Computed values

[PBEsol on HSE06 geometries] 4H-silicon carbide, Be_C defect, 4H polytype, charge +3, spin 1/2, on the quasi-cubic site of C, about C1 symmetry, nucleus: C with 4 Si at 1.84 to 1.90 Å, 3.64 Å from the atom with the most spin: ¹³C Fermi contact term a = 13.8 MHz, dipolar ¹³C hyperfine coupling constant T (A∥ = a_iso + 2T) = 2.63 MHz, spin-up minus spin-down electron count in the atom's Voronoi cell = 0.027 electrons
[r2SCAN on HSE06 geometries] C (Fd-3m), Be on C's site next to a vacancy of C, charge -3, spin 1/2, about Cs symmetry, nucleus: C with 4 C at 1.49 to 1.55 Å, 1.49 Å from the atom with the most spin, mean of 2 alike (remark: in a test radical the isotropic part was over 25% off the all-electron value): ¹³C Fermi contact term a = -12.2 MHz, dipolar ¹³C hyperfine coupling constant T (A∥ = a_iso + 2T) = 0.79 MHz